formula & symmetry & case & functional & remark & result \\
\hline
(001) Sr₃Cu₂Mo₄O₁₆ surface & No. 2 & - & r2SCAN & on (001), S next to Cu, H to O & barrier to splitting adsorbed H2S in r2SCAN 0.22 eV; transition-state energy for splitting H2S in r2SCAN -0.5 eV; energy of H2S's fragments side by side in r2SCAN -0.57 eV \\
(0001) CoNi₂ surface & No. 164 & - & r2SCAN & on (0001), nearest to Ni & barrier to splitting adsorbed H2S in r2SCAN 0.08 eV; transition-state energy for splitting H2S in r2SCAN -0.41 eV \\
(111) PtAg₃ surface & No. 221 & - & r2SCAN & on (111), nearest to Pt & barrier to splitting adsorbed H2S in r2SCAN 0.29 eV; energy of H2S's fragments side by side in r2SCAN -1.09 eV; transition-state energy for splitting H2S in r2SCAN -0.42 eV \\
(010) ScNiB₃ surface & No. 63 & - & r2SCAN & on (010), S nearest to Ni, H to B & barrier to splitting adsorbed H2S in r2SCAN 0.34 eV; transition-state energy for splitting H2S in r2SCAN -0.47 eV \\
(110) Mg₅Rh₂Pt₄Tl surface & No. 123 & - & r2SCAN & on (110), S nearest to Rh, H to Pt & barrier to splitting adsorbed H2S in r2SCAN 0.04 eV; transition-state energy for splitting H2S in r2SCAN -0.8 eV \\
MnPd6Pb & R-3m & (0001) surface & r2SCAN & on (0001), next to Pd & barrier to splitting adsorbed H2S in r2SCAN 0.14 eV; transition-state energy for splitting H2S in r2SCAN -0.29 eV; energy of H2S's fragments side by side in r2SCAN -1.00 eV \\
(0001) Ni₄As₃P₂ surface & No. 187 & - & r2SCAN & on (0001), nearest to P & barrier to splitting adsorbed H2S in r2SCAN 0.05 eV; transition-state energy for splitting H2S in r2SCAN -0.08 eV \\
NiSn & C2/m & (100) surface & r2SCAN & on the first side of (100), next to Ni & barrier to splitting adsorbed H2S in r2SCAN 0.31 eV \\
Hf7Pd35Te12 & Cmmm & (010) surface & r2SCAN & on the second side of (010), next to Te & barrier to splitting adsorbed H2S in r2SCAN 1.92 eV; barrier to splitting gaseous H2S in r2SCAN 1.82 eV; energy of H2S's fragments side by side in r2SCAN 1.59 eV; transition-state energy for splitting H2S in r2SCAN 1.82 eV \\